Computed values

1. amorphous InGaZnO4 of low density (5.24 g/cm³), O atom (bonded to 2 Ga and 1 Zn; 2.93 Å from the defect) at an O vacancy holding one H (charge -1; as H on metal; the missing O was bonded to 2 Ga and 2 Zn; nearest metals Ga at 1.8 Å, Zn at 2.5 Å, Ga at 2.9 Å, In at 3.3 Å and Zn at 3.5 Å): LAK on r²SCAN geometries (remark: such values missed their lab check; a learned potential made the glass; it may ionize in a larger cell; metals trap two of the electrons, and in HSE06 such forms are almost never as stable as charge +1; includes a lasting rearrangement of the glass) quadrupole coupling C_Q of ¹⁷O 4.85 MHz
2. pristine TiN(100), reaction Mo(cht)(CO)3 → MoC10H8O3* (in which its C bonds to the surface's N; Mo(cht)(CO)3 = tricarbonyl(cycloheptatriene)molybdenum), A = 1.16 nm² per cell: RPBE//r²SCAN+rVV10 (remark: r2SCAN+rVV10 missed its lab check on barriers; the adsorbed molecule has a nearly broken bond) activation barrier (from the adsorbed state) 0.85 eV
3. gas-phase dissociative ionization e⁻ + Hdmamp → dmamp + H⁺ + 2 e⁻, parent molecule: 1-dimethylamino-2-methyl-2-propanol, dmamp: 1-dimethylamino-2-methyl-2-propoxyl radical: r²SCAN-D4//ωB97X-D3(BJ) thermochemical threshold energy at 0 K 17.66 eV
4. gas-phase reaction Ni(PMe3)3 → Ni(PMe3)2 + PMe3: a collision-limit estimate on r²SCAN-D4//PBE0-D3(BJ) (remark: not checked against measurements) log10 of an upper bound on the high-pressure rate constant in s⁻¹ (200 °C) 0.5, log10 of an upper bound on the high-pressure rate constant in s⁻¹ (300 °C) 3.6, log10 of an upper bound on the high-pressure rate constant in s⁻¹ (400 °C) 5.8
5. a-Si3N4 surface bearing 4.3 NH2 groups and 4.3 NH groups per nm², reaction [C6H5S]* + Ru(tmm)(CO)3 → [C6H5S]Ru(tmm)(CO)2* + CO (Ru(tmm)(CO)3 = tricarbonyl(trimethylenemethane)ruthenium) at a full inhibitor layer of benzenethiol (bound by PhSH + NH2* → C6H5S* + NH3; 3.4 per nm²), 10 Pa gas pressure, 1.16 nm² cell: transition-state theory on ωB97M-V//r²SCAN+rVV10 (remark: not checked against measurements; a higher saddle may lie on the way; an unconfirmed saddle; its edge-sharing tetrahedra may be unusually reactive; one patch of a glass that a learned potential made; the slab has a lower form; with estimated vibrations) log10 of the net rate per site in s⁻¹, ignoring competing reactions (150 °C) -30.0, log10 of the net rate per site in s⁻¹, ignoring competing reactions (250 °C) -24.3, log10 of the net rate per site in s⁻¹, ignoring competing reactions (350 °C) -20.4
6. gas-phase dissociative ionization e⁻ + C2H3F → CH2=CF⁺ + H + 2 e⁻, parent molecule: fluoroethylene: ωB97M-V//ωB97X-D3(BJ) thermochemical threshold energy at 0 K 13.44 eV
7. bare Cu(111), reaction [C6H6N]* + HfCpCl3 → Cl* + [C6H6N]Hf(C5H5)Cl2 (HfCpCl3 = trichloro(cyclopentadienyl)hafnium) at a full inhibitor layer of aniline (bound by aniline → C6H6N* + ½ H2; 5.4 per nm²), 1.48 nm² cell, gas at 10 Pa: transition-state theory on r²SCAN+rVV10 (remark: not checked against measurements; a surface atom is drawn up, over an unknown barrier; an inhibitor lifts off the surface, over an unknown barrier; from a constrained structure, not a true saddle; includes a rearrangement of the surface; the separated products may be too high; the top may be a constrained point on the way into the layer; the true top may be higher; with estimated vibrations) log10 of the net rate per site in s⁻¹, ignoring competing reactions (150 °C) -21.0, log10 of the net rate per site in s⁻¹, ignoring competing reactions (250 °C) -17.1, log10 of the net rate per site in s⁻¹, ignoring competing reactions (350 °C) -14.6
8. HCOOH adsorbed on amorphous SiO2 with 4.1 F per nm², coverage 0.69 per nm², intact: HSE06-D3//r²SCAN+rVV10 (remark: not checked against measurements; one small patch, and a learned potential made the glass; the surface is metastable, as it has a lower form) adsorption energy (negative if bound) -0.40 eV